Calculated properties

| Crystal | System | Functional | Remark | Result |
|---|---|---|---|---|
| 4-atom Zn cluster on the bare MgO(100) surface | lowest total energy among the structures sampled, no cluster-surface reaction | DFT-PBEsol | the same calculation in r2SCAN+rVV10 missed its lab check | E_b = [n E_adatom/slab − E_cluster/slab − (n − 1) E_slab]/n 0.36 eV; ΔE for detaching one adatom to infinite separation on the surface 0.80 eV; per-atom energy with the bulk metal as zero 1.03 eV; E_b/n relative to isolated gas-phase atoms (positive = bound) 0.56 eV; dissociation energy into adsorbed 2-atom and 2-atom clusters 1.17 eV |
| 3-atom Mn cluster on the bare InP(110) surface | lowest total energy among the structures sampled, no cluster-surface reaction | DFT-PBEsol | the same calculation in r2SCAN+rVV10 missed its lab check; an atom lies within the surface; the intact adatom is only metastable; rests on an intact structure that is metastable against reacting with the surface; the flat form isn't level | E_b = [n E_adatom/slab − E_cluster/slab − (n − 1) E_slab]/n 0.57 eV |
| 6-atom Co cluster on the bare GaN(101̄0) surface | lowest total energy among the structures sampled, no cluster-surface reaction | r2SCAN+rVV10 | this method missed its lab check; the intact adatom is only metastable; the flat form isn't level | E_b = [n E_adatom/slab − E_cluster/slab − (n − 1) E_slab]/n 0.76 eV; ΔE for detaching one adatom to infinite separation on the surface 0.89 eV |
| a 3-atom Sn cluster on Ru(0001), with a full layer of H in fcc hollows | lowest form found, unreacted with the surface | DFT-PBEsol | the same calculation in r2SCAN+rVV10 missed its lab check; includes the adatoms' reaction with the surface's H; a cluster reacted with the surface in this method | E_b = [n E_adatom/slab − E_cluster/slab − (n − 1) E_slab]/n 0.07 eV; ΔE for detaching one adatom to infinite separation on the surface 0.08 eV |
| a 3-atom Zn cluster on α-cristobalite SiO2(101) with 2.4 OSiMe3 and 2.4 OH per nm² | lowest form found, unreacted with the surface | DFT-PBEsol | the same calculation in r2SCAN+rVV10 missed its lab check; an atom lies within the surface; includes the cost of raising sunken adatoms to the surface | E_b = [n E_adatom/slab − E_cluster/slab − (n − 1) E_slab]/n 0.19 eV |
| a 5-atom Sb cluster on bare TaC(100) | lowest form found, unreacted with the surface | DFT-PBEsol | the same calculation in r2SCAN+rVV10 missed its lab check | E_b = [n E_adatom/slab − E_cluster/slab − (n − 1) E_slab]/n -0.28 eV; ΔE for detaching one adatom to infinite separation on the surface -0.17 eV; E_b/n relative to isolated gas-phase atoms (positive = bound) 3.32 eV |
| 4-atom Pd cluster on the bare RuO₂(110) surface | lowest total energy among the structures sampled, no cluster-surface reaction | r2SCAN+rVV10 | this method missed its lab check; the slab's magnetism may be an artefact | E_b = [n E_adatom/slab − E_cluster/slab − (n − 1) E_slab]/n 0.70 eV; ΔE for detaching one adatom to infinite separation on the surface 1.16 eV; E_b/n relative to isolated gas-phase atoms (positive = bound) 3.31 eV; dissociation energy into adsorbed 2-atom and 2-atom clusters 1.60 eV |
| 5-atom Nb cluster on the bare ZrN(100) surface | lowest total energy among the structures sampled, no cluster-surface reaction | r2SCAN+rVV10 | this method missed its lab check | E_b = [n E_adatom/slab − E_cluster/slab − (n − 1) E_slab]/n 1.49 eV; per-atom energy with the bulk metal as zero 1.40 eV; E_b/n relative to isolated gas-phase atoms (positive = bound) 5.36 eV; dissociation energy into adsorbed 3-atom and 2-atom clusters 2.27 eV |
| cluster of 6 palladium atoms on the tungsten (110) surface with half a monolayer of oxygen ordered (2×1) in threefold hollow sites | lowest total energy among the structures sampled, no cluster-surface reaction | r2SCAN+rVV10 | this method missed its lab check; a larger cell may hold a lower, longer shape; the flat form isn't level | E_b = [n E_adatom/slab − E_cluster/slab − (n − 1) E_slab]/n -0.21 eV; E_b/n relative to isolated gas-phase atoms (positive = bound) 4.01 eV |
| a 3-atom In cluster on bare Ge(100), with buckled dimers (p(2×2)) | lowest form found, unreacted with the surface | r2SCAN+rVV10 | this method missed its lab check; may include a change of the surface itself | E_b = [n E_adatom/slab − E_cluster/slab − (n − 1) E_slab]/n 0.35 eV; ΔE for detaching one adatom to infinite separation on the surface 0.39 eV; E_b/n relative to isolated gas-phase atoms (positive = bound) 2.88 eV |
| Ni2 cluster on Ir(111) | lowest total energy among the structures sampled, no cluster-surface reaction | r2SCAN+rVV10 | this method missed its lab check | E_b = [n E_adatom/slab − E_cluster/slab − (n − 1) E_slab]/n 0.07 eV; ΔE for detaching one adatom to infinite separation on the surface 0.14 eV; per-atom energy with the bulk metal as zero 0.71 eV; E_b/n relative to isolated gas-phase atoms (positive = bound) 4.13 eV |
| Ti cluster of 3 atoms on β-Si₃N₄(101̄0) carrying 4.5 NH₂/nm² and 4.5 NH/nm² | lowest total energy among the structures sampled, no cluster-surface reaction | r2SCAN+rVV10 | this method missed its lab check; may include a change of the surface itself; rests on an intact structure that is metastable against reacting with the surface; the flat form isn't level | E_b = [n E_adatom/slab − E_cluster/slab − (n − 1) E_slab]/n 1.14 eV; ΔE for detaching one adatom to infinite separation on the surface 2.47 eV; per-atom energy with the bulk metal as zero 2.27 eV; E_b/n relative to isolated gas-phase atoms (positive = bound) 2.61 eV |
| 6-atom Mn cluster on the bare TiC(100) surface | lowest total energy among the structures sampled, no cluster-surface reaction | RPBE | the same calculation in r2SCAN+rVV10 missed its lab check | E_b = [n E_adatom/slab − E_cluster/slab − (n − 1) E_slab]/n 0.95 eV; ΔE for detaching one adatom to infinite separation on the surface 1.06 eV; E_b/n relative to isolated gas-phase atoms (positive = bound) 2.48 eV; dissociation energy into adsorbed 4-atom and 2-atom clusters 1.32 eV; dissociation energy into adsorbed 3-atom and 3-atom clusters 1.76 eV |
| a 3-atom Al cluster on hydroxylated monoclinic HfO2(-111), with 2.3 terminal OH and 2.3 bridging OH per nm² | lowest form found, unreacted with the surface | DFT-PBEsol | the same calculation in r2SCAN+rVV10 missed its lab check; rests on an intact structure that is metastable against reacting with the surface | E_b = [n E_adatom/slab − E_cluster/slab − (n − 1) E_slab]/n 0.26 eV; ΔE for detaching one adatom to infinite separation on the surface 0.63 eV; per-atom energy with the bulk metal as zero 1.24 eV; E_b/n relative to isolated gas-phase atoms (positive = bound) 2.57 eV |
| Bi_2 cluster on 1L-MoTe₂ | lowest total energy among the structures sampled, no cluster-surface reaction | HSE06+D3(BJ)//r2SCAN+rVV10 | the same calculation in r2SCAN+rVV10 missed its lab check | E_b = [n E_adatom/slab − E_cluster/slab − (n − 1) E_slab]/n 0.96 eV; ΔE for detaching one adatom to infinite separation on the surface 1.93 eV; E_b/n relative to isolated gas-phase atoms (positive = bound) 1.64 eV |
| a 5-atom Mn cluster on monolayer WS2 | lowest form found, unreacted with the surface | DFT-PBEsol | the same calculation in r2SCAN+rVV10 missed its lab check | E_b = [n E_adatom/slab − E_cluster/slab − (n − 1) E_slab]/n 1.07 eV; ΔE for detaching one adatom to infinite separation on the surface 1.74 eV |
| cluster of 5 Cu atoms on adsorbate-free Si(100) in the p(2×2) buckled-dimer reconstruction | lowest total energy among the structures sampled, no cluster-surface reaction | DFT-PBEsol | the same calculation in r2SCAN+rVV10 missed its lab check; may include a change of the surface itself; an atom lies within the surface; includes the cost of raising sunken adatoms to the surface; the intact adatom is only metastable; rests on an intact structure that is metastable against reacting with the surface | E_b = [n E_adatom/slab − E_cluster/slab − (n − 1) E_slab]/n -0.19 eV; ΔE for detaching one adatom to infinite separation on the surface -0.04 eV |
| 6-atom Ti cluster on the bare RuAl(110) surface | lowest total energy among the structures sampled, no cluster-surface reaction | DFT-PBEsol | the same calculation in r2SCAN+rVV10 missed its lab check | E_b = [n E_adatom/slab − E_cluster/slab − (n − 1) E_slab]/n -0.33 eV; ΔE for detaching one adatom to infinite separation on the surface -0.39 eV; per-atom energy with the bulk metal as zero -0.42 eV; E_b/n relative to isolated gas-phase atoms (positive = bound) 6.25 eV; dissociation energy into adsorbed 4-atom and 2-atom clusters -0.37 eV; dissociation energy into adsorbed 3-atom and 3-atom clusters -0.58 eV |
| a 3-atom Re cluster on a free monolayer of MoS2, with one top S in 16 missing | lowest form found, unreacted with the surface | r2SCAN+rVV10 | this method missed its lab check; each separated part has a vacancy of its own; rests on an intact structure that is metastable against reacting with the surface; the flat form isn't level | E_b = [n E_adatom/slab − E_cluster/slab − (n − 1) E_slab]/n 0.00 eV; ΔE for detaching one adatom to infinite separation on the surface 0.27 eV |
| Ni_3 cluster on H-terminated 4H-SiC(0001) (one H per top-layer Si atom) | lowest-energy configuration found, surface reaction allowed | DFT-PBEsol | the same calculation in r2SCAN+rVV10 missed its lab check; it reacts with the surface, and a lower structure may well be missing | E_b = [n E_adatom/slab − E_cluster/slab − (n − 1) E_slab]/n 0.29 eV; per-atom energy with the bulk metal as zero 1.19 eV; E_b/n relative to isolated gas-phase atoms (positive = bound) 4.27 eV |
| a 3-atom Ti cluster on monolayer MoSe2 | lowest form found, unreacted with the surface | rev-vdW-DF2 | the same calculation in r2SCAN+rVV10 missed its lab check; rests on an intact structure that is metastable against reacting with the surface | E_b = [n E_adatom/slab − E_cluster/slab − (n − 1) E_slab]/n 1.37 eV; ΔE for detaching one adatom to infinite separation on the surface 2.89 eV; per-atom energy with the bulk metal as zero 1.83 eV; E_b/n relative to isolated gas-phase atoms (positive = bound) 3.55 eV |
| m-WO₃(001)-supported Cu_5 cluster (bare support) | lowest total energy among the structures sampled, no cluster-surface reaction | r2SCAN+rVV10 | this method missed its lab check | E_b = [n E_adatom/slab − E_cluster/slab − (n − 1) E_slab]/n -0.40 eV; ΔE for detaching one adatom to infinite separation on the surface -0.63 eV; per-atom energy with the bulk metal as zero 1.04 eV; E_b/n relative to isolated gas-phase atoms (positive = bound) 3.10 eV; dissociation energy into adsorbed 3-atom and 2-atom clusters -0.15 eV |
| Mg4 cluster on Rh(111) | lowest total energy among the structures sampled, no cluster-surface reaction | DFT-PBEsol | the same calculation in r2SCAN+rVV10 missed its lab check | E_b = [n E_adatom/slab − E_cluster/slab − (n − 1) E_slab]/n -0.07 eV; ΔE for detaching one adatom to infinite separation on the surface -0.15 eV; per-atom energy with the bulk metal as zero -0.95 eV; E_b/n relative to isolated gas-phase atoms (positive = bound) 2.66 eV; dissociation energy into adsorbed 2-atom and 2-atom clusters -0.10 eV |